Computed values

With GGA-PBEsol, we obtain for SrY3Zn4 (space group P4/mmm) a DOS near EF (about ±0.4 eV) of 0.819 states/eV per atom.
With SG4, we obtain for La2GaSi3 (space group Fmmm, no. 69) a DOS near EF (about ±0.4 eV) of 0.582 states/eV per atom.
Calculations on Ba4AgAuO4F2 (space group C2/m, no. 12) with r²SCAN yield an E_form of -2.50 eV/atom.
With GGA-PBEsol, we obtain for RhSb2 (space group P21/c) an E_form of -0.49 eV/atom.
With r²SCAN, we obtain for SrAu10Al2 (space group P-1, no. 2) a unit-cell edge length a of 5.555 Å, a unit cell dimension b of 6.761 Å and a lattice parameter c of 7.716 Å.
Calculations on Ti6PtGe2 (space group P-62m) with PET-OMat-S (machine-learned potential) yield a V/N of 16.6 Å³ per atom.
With WC, we obtain for Ga2Ti2O7 (010) (space group P21/c, no. 14) (14.7 Å film) (remark: doubtful: it includes the strain energy of another functional's geometry) an E_surf of 1.02 J/m^2.
With r²SCAN, we obtain for PtPd6Ag (space group P4/mmm, no. 123) a unit-cell edge length a of 3.930 Å and a lattice parameter c of 7.875 Å.